Simulation summary

MACE-MPA-0 (machine-learned potential) gives hexagonal PtSrZn in P$\bar{6}$m2, #187 (remark: without LO-TO splitting) a highest Γ-point phonon frequency of 177 cm-1.
PET-OMat-S (machine-learned potential) gives hexagonal Co$_{2}$RuSc$_{3}$Sn$_{3}$ in P$\bar{6}$2m, #189 (remark: without LO-TO splitting) a highest Γ-point phonon frequency of 253 cm-1.
PET-OMAD-S (machine-learned potential) predicts that trigonal GaIn$_{2}$La$_{3}$ in P$\bar{3}$m1, #164 (remark: without LO-TO splitting) has a highest Γ-point phonon frequency of 130 cm-1.
rVV10 predicts that monoclinic PdTe$_{6}$V$_{2}$ in C2/m, #12 (remark: without LO-TO splitting) has a highest Γ-point phonon frequency of 264 cm-1.
DFT-PBEsol gives La3Ni2Ge2 in Immm (remark: without LO-TO splitting) a highest Γ-point phonon frequency of 225 cm-1.
PET-MAD-S 1.6 (machine-learned potential) predicts that tetragonal AgAu$_{2}$Zn in P4/mmm, #123 (remark: without LO-TO splitting) has a highest Γ-point phonon frequency of 166 cm-1.
MACE-MPA-0 (machine-learned potential) gives rhombohedral Cd$_{2}$MgSe$_{5}$Zn$_{2}$ in R3m, #160 (remark: without LO-TO splitting) a highest Γ-point phonon frequency of 296 cm-1.
DFT-PBEsol predicts that Sc6AsS5 in C2/m (remark: without LO-TO splitting) has a highest Γ-point phonon frequency of 337 cm-1.
PET-MAD-S 1.6 (machine-learned potential) gives monoclinic F$_{6}$HHgLi$_{2}$ in C2/m, #12 (remark: without LO-TO splitting) a highest Γ-point phonon frequency of 1461 cm-1.
SevenNet-0 (machine-learned potential) gives tetragonal In$_{2}$SnTi$_{5}$ in I4/mmm, #139 (remark: without LO-TO splitting) a highest Γ-point phonon frequency of 203 cm-1.
DFT-PBEsol gives tetragonal Al$_{5}$Ni in P4/mmm, #123 (remark: without LO-TO splitting) a highest Γ-point phonon frequency of 317 cm-1.
DFT (r2SCAN) predicts that rhombohedral Co$_{6}$Nb$_{6}$Ta in R$\bar{3}$m, #166 (remark: without LO-TO splitting) has a highest Γ-point phonon frequency of 306 cm-1.
SevenNet-l3i5 (machine-learned potential) predicts that rhombohedral Al$_{4}$CoIr$_{2}$ in R$\bar{3}$m, #166 (remark: without LO-TO splitting) has a highest Γ-point phonon frequency of 317 cm-1.
EAM (force field) predicts that Mg3Au2Ag2 in R-3m (remark: without LO-TO splitting) has a highest Γ-point phonon frequency of 313 cm-1.
DFT-PBEsol gives tetragonal FeZr$_{3}$ in P4/mmm, #123 (remark: without LO-TO splitting) a highest Γ-point phonon frequency of 208 cm-1.
DFT-PBEsol predicts that tetragonal F$_{5}$NaORb$_{2}$Zr in I4mm, #107 (remark: without LO-TO splitting) has a highest Γ-point phonon frequency of 763 cm-1.
vdW-DF2 gives RhPCl2 in P3m1 (remark: without LO-TO splitting) a highest Γ-point phonon frequency of 543 cm-1.
DFT-PBEsol predicts that rhombohedral AgBPt$_{2}$ in R3m, #160 (remark: without LO-TO splitting) has a highest Γ-point phonon frequency of 483 cm-1.
PET-OMat-S (machine-learned potential) gives monoclinic Ga$_{4}$Mg$_{2}$Y in C2/c, #15 (remark: without LO-TO splitting) a highest Γ-point phonon frequency of 267 cm-1.
DFT-PBEsol predicts that hexagonal C$_{2}$SSc$_{4}$Se in P$\bar{6}$m2, #187 (remark: without LO-TO splitting) has a highest Γ-point phonon frequency of 580 cm-1.
DFT-PBEsol gives rhombohedral Ru$_{4}$Ti$_{3}$Zn in R$\bar{3}$m, #166 (remark: without LO-TO splitting) a highest Γ-point phonon frequency of 288 cm-1.
DFT-PBEsol predicts that Ca3InN3 in Cmcm (remark: without LO-TO splitting) has a highest Γ-point phonon frequency of 580 cm-1.
PET-OMAD-S (machine-learned potential) predicts that Pb2Sn2HgS5 in Cm (remark: without LO-TO splitting) has a highest Γ-point phonon frequency of 306 cm-1.
SevenNet-0 (machine-learned potential) gives hexagonal Fe$_{3}$PW$_{2}$ in P6$_{3}$/mmc, #194 (remark: without LO-TO splitting) a highest Γ-point phonon frequency of 374 cm-1.